{"formula": "gamma-MoC", "sg": "P-6m2", "case": "r2SCAN structure", "xc": "r²SCAN + Boltzmann transport with a constant mean free path", "remark": "not checked against measurements", "orbital contribution to the transverse MR ratio (3-axis avg., B·λ = 100 T·nm) [%]": 0.39, "orbital contribution to the transverse MR ratio (3-axis avg., B·λ = 1000 T·nm) [%]": 25, "ordinary (orbital) longitudinal magnetoresistance averaged over three axes at a field–mean-free-path product of 100 T nm [%]": 0.023, "ordinary (orbital) longitudinal magnetoresistance averaged over three axes at a field–mean-free-path product of 1000 T nm [%]": 0.71}
{"formula": "B33 TiNi", "case": "r2SCAN structure, axes a < c < b", "xc": "PBEsol + Boltzmann transport with a constant mean free path", "remark": "not checked against measurements", "orbital contribution to the transverse MR ratio (3-axis avg., B·λ = 100 T·nm) [%]": 1.4, "orbital contribution to the transverse MR ratio (3-axis avg., B·λ = 1000 T·nm) [%]": 40, "ordinary (orbital) longitudinal magnetoresistance averaged over three axes at a field–mean-free-path product of 100 T nm [%]": 0.60, "ordinary (orbital) longitudinal magnetoresistance averaged over three axes at a field–mean-free-path product of 1000 T nm [%]": 10}
{"formula": "Ca2Cu2Ga", "sg": "Immm", "case": "r2SCAN structure, axes a < b < c", "xc": "r²SCAN + Boltzmann transport with a constant mean free path", "remark": "not checked against measurements", "orbital contribution to the transverse MR ratio (3-axis avg., B·λ = 100 T·nm) [%]": 1.7, "orbital contribution to the transverse MR ratio (3-axis avg., B·λ = 1000 T·nm) [%]": 51, "ordinary (orbital) longitudinal magnetoresistance averaged over three axes at a field–mean-free-path product of 100 T nm [%]": 0.84, "ordinary (orbital) longitudinal magnetoresistance averaged over three axes at a field–mean-free-path product of 1000 T nm [%]": 18}
{"formula": "Hf2CoP", "sg": "P21/m", "case": "r2SCAN structure, axes b < a < c", "xc": "LAK + Boltzmann transport with a constant mean free path", "remark": "not checked against measurements", "orbital contribution to the transverse MR ratio (3-axis avg., B·λ = 100 T·nm) [%]": 0.79, "orbital contribution to the transverse MR ratio (3-axis avg., B·λ = 1000 T·nm) [%]": 20, "ordinary (orbital) longitudinal magnetoresistance averaged over three axes at a field–mean-free-path product of 100 T nm [%]": 0.39, "ordinary (orbital) longitudinal magnetoresistance averaged over three axes at a field–mean-free-path product of 1000 T nm [%]": 8.8}
{"formula": "YRu4Sn6", "sg": "I-42m", "case": "r2SCAN structure", "xc": "r²SCAN + Boltzmann transport with a constant mean free path", "remark": "not checked against measurements", "orbital contribution to the transverse MR ratio (3-axis avg., B·λ = 100 T·nm) [%]": 1.0, "orbital contribution to the transverse MR ratio (3-axis avg., B·λ = 1000 T·nm) [%]": 38, "ordinary (orbital) longitudinal magnetoresistance averaged over three axes at a field–mean-free-path product of 100 T nm [%]": 0.49, "ordinary (orbital) longitudinal magnetoresistance averaged over three axes at a field–mean-free-path product of 1000 T nm [%]": 19}
{"formula": "NiRhAs", "sg": "P4/nmm", "case": "r2SCAN structure", "xc": "HSE06 + Boltzmann transport with a constant mean free path", "remark": "not checked against measurements", "orbital contribution to the transverse MR ratio (3-axis avg., B·λ = 100 T·nm) [%]": 1.2, "orbital contribution to the transverse MR ratio (3-axis avg., B·λ = 1000 T·nm) [%]": 42, "ordinary (orbital) longitudinal magnetoresistance averaged over three axes at a field–mean-free-path product of 100 T nm [%]": 1.3, "ordinary (orbital) longitudinal magnetoresistance averaged over three axes at a field–mean-free-path product of 1000 T nm [%]": 27}
{"formula": "CrB-type NbB", "case": "r2SCAN structure, axes c < a < b", "xc": "HSE06 + Boltzmann transport with a constant mean free path", "remark": "not checked against measurements", "orbital contribution to the transverse MR ratio (3-axis avg., B·λ = 100 T·nm) [%]": 1.3, "orbital contribution to the transverse MR ratio (3-axis avg., B·λ = 1000 T·nm) [%]": 48, "ordinary (orbital) longitudinal magnetoresistance averaged over three axes at a field–mean-free-path product of 100 T nm [%]": 0.89, "ordinary (orbital) longitudinal magnetoresistance averaged over three axes at a field–mean-free-path product of 1000 T nm [%]": 28}
{"formula": "Zr5CuSn3", "sg": "P63/mcm", "case": "r2SCAN structure", "xc": "HSE06 + Boltzmann transport with a constant mean free path", "remark": "not checked against measurements", "orbital contribution to the transverse MR ratio (3-axis avg., B·λ = 100 T·nm) [%]": 3.9, "orbital contribution to the transverse MR ratio (3-axis avg., B·λ = 1000 T·nm) [%]": 62, "ordinary (orbital) longitudinal magnetoresistance averaged over three axes at a field–mean-free-path product of 100 T nm [%]": 1.5, "ordinary (orbital) longitudinal magnetoresistance averaged over three axes at a field–mean-free-path product of 1000 T nm [%]": 21}